Calculated properties

According to r²SCAN+rVV10, monoclinic Hf0.75Zr0.25O2, space group P21/c, doped with gallium (12.5% of cation sites) and containing 3.12% compensating oxygen vacancies (zero external stress, random alloy modelled by one Hf21Zr7Ga4O62 SQS) has a mean qB(Ga) of 2.01 e, a mean qB(Hf) of 2.72 e, a mean qB(Zr) of 2.68 e and a mean qB(O) of -1.35 e.
At the r²SCAN+rVV10 level, (Mg, Hf) co-doped layered hexagonal GaN with 8.33% Mg and 8.33% Hf on the cation sites, layers held flat (-2% biaxial strain relative to the wurtzite phase's (0001) plane, one Ga40Mg4Hf4N48 SQS cell) shows a mean qB(Ga) of 1.68 e, a mean qB(Mg) of 1.70 e, a mean qB(Hf) of 2.36 e and a mean qB(N) of -1.74 e.
At the r²SCAN+rVV10 level, rock-salt GaN co-doped with 8.33 at.% Li and 16.7 at.% Zr (cation basis) (zero external stress, random alloy modelled by one Ga36Zr8Li4N48 SQS) shows a mean qB(Ga) of 1.71 e, a mean qB(Li) of 0.89 e, a mean qB(Zr) of 2.39 e and a mean qB(N) of -1.75 e.
According to r²SCAN+rVV10, monoclinic (P21/c) ZrO2 with Ga on 6.25% of the cation sites and compensating vacancies on 1.56% of the O sites (clamped to the polar phase's (001) plane at +2% biaxial strain, in its own lowest orientation, one quasi-random Zr30Ga2O63 cell) has a mean qB(Ga) of 2.00 e.
According to r²SCAN+rVV10, wurtzite GaN with Ca on 4.17% of the cation sites and Sn on 4.17% of the cation sites (stress-free, one quasi-random Ga44Ca2Sn2N48 cell) has a mean qB(Ga) of 1.66 e, a mean qB(Ca) of 1.44 e, a mean qB(Sn) of 2.04 e and a mean qB(N) of -1.67 e.
According to r²SCAN+rVV10, (Mg, Ti) co-doped layered hexagonal GaN with 8.33% Mg and 8.33% Ti on the cation sites, layers held flat (+2% biaxial strain relative to the wurtzite phase's (0001) plane, one Ga40Mg4Ti4N48 SQS cell) has a mean qB(Ga) of 1.70 e, a mean qB(Mg) of 1.70 e, a mean qB(Ti) of 2.06 e and a mean qB(N) of -1.73 e.
At the r²SCAN+rVV10 level, layered hexagonal (held flat) GaN with Mg on 8.33% of the cation sites and Zr on 8.33% of the cation sites (clamped to the wurtzite phase's (0001) plane at 0% biaxial strain, one quasi-random Ga40Mg4Zr4N48 cell) shows a mean qB(Ga) of 1.69 e, a mean qB(Mg) of 1.70 e, a mean qB(Zr) of 2.32 e and a mean qB(N) of -1.74 e.
According to r²SCAN+rVV10, zinc-blende-type GaN alloyed with Mg and Ta at cation fractions of 8.33% and 4.17%, respectively (zero external stress, random alloy modelled by one Ga42Mg4Ta2N48 SQS) has a mean qB(Ga) of 1.64 e, a mean qB(Ta) of 2.50 e, a mean qB(Mg) of 1.69 e and a mean qB(N) of -1.68 e.